{"compound": "wurtzite GaN", "space_group": "P63mc", "system": "B on Ga's site next to Be on Ga's site, charge 0, Cs symmetry, local vibrational mode: the 8th highest of 11, in a phonon gap", "method": "DFT (r2SCAN)", "remark": "its lab check passed, but had no case like this", "ν_harm [cm-1]": 451, "ω_harm (defect B: ¹¹B → ¹⁰B) [cm-1]": 452}
{"compound": "clean monoclinic ZrO2(-111) surface", "system": "band of the symmetric Hf-O stretch of O bonded to Hf and two Zr (mixed with the skeletal bend at Zr bonded to seven O; one mode per cell) at the reacting site after the step HfCl3* → HfCl2* + Cl* (earlier: HfCl4 dissociates at its bond to Cl), simulation cell of 1.3 nm²", "method": "DFT-PBEsol", "remark": "such values missed their lab check in r2SCAN+rVV10; the product may have lower forms", "ν̃_harm [cm-1]": 646}